compound	symmetry	case	method	atomic volume [Å³ per atom]
AlAs3Ga2	I-4m2, #119	(001) biaxial strain, ε = -1.2%	r²SCAN	22